DFT results

crystal  case  theory  remark  result
NH2 adsorbed on GaN(10-10) with one OH on each top Ga and one H on each top N  1.01 intact molecules per nm²  ωB97M-V//r2SCAN+rVV10  not checked against measurements  adsorption energy E_ads (negative = exothermic) -0.46 eV
SiI3CH3 adsorbed on the Si/Ti termination of Ti5Si3(0001)  -  rev-vdW-DF2  this method missed its lab check; the program warned about an electronic state; some starts fell apart, so it may be short-lived  E_ads (negative if bound) -1.81 eV; formation energy with CH4(g), SiH4(g), HI(g) and H2(g) as reference species -3.77 eV
atomic Cl adsorbed on Ni/Si-terminated NiSi(111) precovered with 1.9 Me-amd per nm²  1.54 nm² cell, Me-amd: N,N'-dimethylacetamidinate  RPBE//rev-vdW-DF2  the same calculation in rev-vdW-DF2 missed its lab check on clean surfaces; the layer rearranges into a higher form than its reference, and a lower one may exist; the search may have missed a lower arrangement of the layer  E_ads (negative if bound) -3.81 eV
MoCl5 adsorbed on bare Si0.5Ge0.5(100), with buckled dimers (p(2×2))  coverage 0.82 per nm², intact  rev-vdW-DF2//r2SCAN+rVV10  the same calculation in r2SCAN+rVV10 missed its lab check; the gap nearly closes, so it's sensitive to the cell and method; one random arrangement of the alloy; at best metastable, as a reacted form is lower in r2SCAN+rVV10  adsorption energy E_ads (negative = exothermic) -2.23 eV
Si2H6 on a-HfO2 with 6.7 F per nm²  0.84 intact molecules per nm²  RPBE-D3//r2SCAN+rVV10  not checked against measurements; one small patch, and a learned potential made the glass; the surface is metastable, as it has a lower form  adsorption energy E_ads (negative = exothermic) -0.50 eV
SiCl4 adsorbed on Si-terminated TaSi2(10-12) precovered with 7.9 Cl per nm²  supercell area of 1.53 nm²  rev-vdW-DF2  this method missed its lab check on clean surfaces; the surface itself rearranges; the layer rearranges into a lower form than its reference; may include a further rebuilding of the surface  E_ads (negative if bound) -0.36 eV; change in adsorption energy relative to the clean surface (positive = weaker binding) 0.05 eV
CoCl2_ad on the mixed Al–Co termination of CoAl(110) already covered by Co adatoms at an areal density of 17.6 nm⁻²  supercell area of 0.91 nm²  rev-vdW-DF2  this method missed its lab check on clean surfaces; it may split as it lands  E_ads (negative if bound) -3.93 eV
atom of chlorine bound to the aluminum-terminated (110) face of Al3Ta already covered with 4.3 iodine atoms per square nanometer  supercell area of 1.4 nm²  RPBE//rev-vdW-DF2  the same calculation in rev-vdW-DF2 missed its lab check on clean surfaces  E_ads (negative if bound) -2.47 eV; change in adsorption energy relative to the clean surface (positive = weaker binding) 1.07 eV
BH3 adsorbed on B-precovered Ru(0001) with 23.6 B atoms per nm²  supercell area of 1.02 nm²  rev-vdW-DF2  this method missed its lab check on clean surfaces; the surface itself rearranges; the layer rearranges into a lower form than its reference; the search may have missed a lower arrangement of the layer  E_ads (negative if bound) -1.87 eV; change in adsorption energy relative to the clean surface (positive = weaker binding) 1.13 eV
Ru(EtCp)2/Mo(110) (clean surface)  0.89 intact molecules per nm²  vdW-DF2  the same calculation in r2SCAN+rVV10 missed its lab check; partly dissociated, with a bond stretched by over 18%  adsorption energy E_ads (negative = exothermic) -2.11 eV
OH adsorbed on fluorinated MgO(111), with 13.1 bridging F per nm²  coverage 1.09 per nm², intact  ωB97M-V//r2SCAN+rVV10  not checked against measurements  adsorption energy E_ads (negative = exothermic) -0.10 eV
RuCp2 adsorbed on α-cristobalite SiO2(101) with 4.9 NH2 per nm²  0.61 intact molecules per nm²  HSE06-D3//r2SCAN+rVV10  not checked against measurements; the surface is metastable, as it has a lower form  adsorption energy E_ads (negative = exothermic) -0.82 eV
CoCp2 adsorbed on hydroxylated wurtzite ZnO(0001), with 5.6 bridging OH per nm²  0.92 intact molecules per nm²  RPBE-D3//r2SCAN+rVV10  not checked against measurements; the slab has an unscreened polarization field; at best metastable, as a reacted form is lower in r2SCAN+rVV10  adsorption energy E_ads (negative = exothermic) -0.81 eV
CH3 adsorbed on Rh(211) precovered with 9.4 CO per nm²  1.07 nm² cell  optB88-vdW//rev-vdW-DF2  the same calculation in rev-vdW-DF2 missed its lab check on clean surfaces; the layer rearranges into a higher form than its reference, and a lower one may exist  E_ads (negative if bound) -1.59 eV; change in adsorption energy relative to the clean surface (positive = weaker binding) 0.75 eV
Si3H8 adsorbed on Si-terminated CoSi2(111) carrying 3.4 preadsorbed C2H5C5H4 per nm²  supercell area of 1.49 nm²  optB88-vdW//rev-vdW-DF2  the same calculation in rev-vdW-DF2 missed its lab check on clean surfaces; the layer has a lower arrangement that the search missed  E_ads (negative if bound) -0.63 eV
WOCl3 on the Si-terminated tetragonal WSi2(112) surface at an initial O coverage of 12.1 atoms/nm²  supercell area of 1.24 nm²  RPBE//rev-vdW-DF2  the same calculation in rev-vdW-DF2 missed its lab check on clean surfaces; the surface itself rearranges; the layer rearranges into a higher form than its reference, and a lower one may exist; an adsorbed state may be short-lived; may include a further rebuilding of the surface  E_ads (negative if bound) 1.30 eV; change in adsorption energy relative to the clean surface (positive = weaker binding) 2.69 eV